{"formula": "hexagonal Ti2AlC(0001)/rhombohedral MoS2(0001)", "xc": "r2SCAN+rVV10", "remark": "this method failed a lab check: work of separation", "interfacial work of separation [J/m^2]": 3.41}
{"formula": "P-4m2 CdZnTe2(001) [zincblende (100)] on P63cm YInO3(10-10)", "xc": "r2SCAN+rVV10 with HSE06 band edges", "valence band offset Ev(CdZnTe2) − Ev(YInO3) [eV]": 2.51, "conduction band offset Ec(CdZnTe2) − Ec(YInO3) [eV]": 0.469}
{"formula": "AsBe2P3Sn2", "sg": "C2", "xc": "derived from HSE06 and from an estimate of the branch point (r2SCAN)", "shifted CNL position E_CNL − EC [eV]": -1.160}
{"formula": "cubic Na(110) contact on cubic YPtSb(110), coincidence cell 2", "xc": "r2SCAN+rVV10 with HSE06 band edges", "remark": "this method failed a lab check: a barrier's change between two metals on one substrate", "n-type Schottky barrier [eV]": 0.757, "p-type Schottky barrier [eV]": -0.114}